DFT results

r²SCAN predicts that monoclinic Pd4AuAl (space group C2/m) has a Pd 4d contribution to N(E_F) in states per eV per Pd atom of 0.33, an Au 5d contribution to N(E_F) in states per eV per Au atom of 0.13 and an Al 3p contribution to N(E_F) in states per eV per Al atom of 0.27.

r²SCAN predicts that cubic VW2Mo (space group F-43m) has a V 3d contribution to N(E_F) in states per eV per V atom of 0.45, a W 5d contribution to N(E_F) in states per eV per W atom of 0.28 and a Mo 4d contribution to N(E_F) in states per eV per Mo atom of 0.35.

r²SCAN gives orthorhombic VCrNiPt (space group Pmmm) a V 3d contribution to N(E_F) in states per eV per V atom of 0.76, a Cr 3d contribution to N(E_F) in states per eV per Cr atom of 0.90, a Ni 3d contribution to N(E_F) in states per eV per Ni atom of 0.67 and a Pt 5d contribution to N(E_F) in states per eV per Pt atom of 0.36.

r²SCAN predicts that hexagonal La2Mg12Ag7 (space group P-6) has a La 5d contribution to N(E_F) in states per eV per La atom of 1.53, a La 4f contribution to N(E_F) in states per eV per La atom of 0.11 and an Ag 4d contribution to N(E_F) in states per eV per Ag atom of 0.035.